Simulation summary

amorphous InGaZnO4 of low density (5.24 g/cm³), O atom (bonded to 2 Ga and 1 Zn; 3.11 Å from the defect) at interstitial H (charge +1; as a hydroxyl; nearest metals Ga at 2.4 Å, In at 2.6 Å, Zn at 3.2 Å, Zn at 3.4 Å and Ga at 3.8 Å) by HSE06 on r²SCAN geometries (remark: such values missed their lab check; a learned potential made the glass; the structure isn't a minimum in HSE06; the sign means little, as η is near 1) => C_Q(¹⁷O) 5.24 MHz